DFT-HSE06 run on GaAs finished: computed smallest direct gap = 1.022 eV; vs measured: band gap = 1.43 eV (zincblende)
HSEsol run on Ga3AlAs4 in P3m1, at 4 GPa finished: computed smallest direct gap = 1.476 eV; vs measured: Ga0.75Al0.25As (alloy, F-43m): band gap = 1.81 eV (film, 300 K, direct, reflectivity)
DFT-PBEsol run on α-AlPO₄, -1.6% equibiaxial strain in (0001) finished: computed smallest direct gap = 5.798 eV
DFT (LDA) run on tetragonal BiOCl in P4/nmm, uniaxial [001] strain of +2% finished: computed smallest direct gap = 2.946 eV; vs measured: unstrained BiOCl (P4/nmm): smallest direct gap = 3.5 eV (298 K, optical absorption)
MS2 run on LiSbO₂ in R3̄m finished: computed smallest direct gap = 1.171 eV
DFT-HSE06 run on MgTiO₃ in C2/m, +4.5% equibiaxial strain in (001) finished: computed smallest direct gap = 4.649 eV; vs measured: unstrained MgTiO3 (R-3): band gap = 3.7 eV (298 K)
vdW-DF2 run on θ-Al₂O₃, under +2.25% shear between [001] and [010] finished: computed smallest direct gap = 4.612 eV; vs measured: unstrained Al2O3 (α, R-3c): band gap = 8.8 eV (300 K)
DFT (LDA) run on Ga₄TeSe₂S in P3m1 finished: computed smallest direct gap = 0.176 eV
DFT-HSE06 run on AlN finished: computed smallest direct gap = 5.598 eV; vs measured: band gap = 6.1 eV
HSE06@PBE run on Zr3Si3N8 in P-6, -0.8% biaxial strain in the (0001) plane finished: computed smallest direct gap = 3.320 eV
HSE06@PBE run on LiZnSb in P6₃mc, uniaxial [010] strain of +1.2% finished: computed smallest direct gap = 0.991 eV
GW (G0W0@PBE) run on zinc-blende SnC in F-43m finished: computed smallest direct gap = 1.313 eV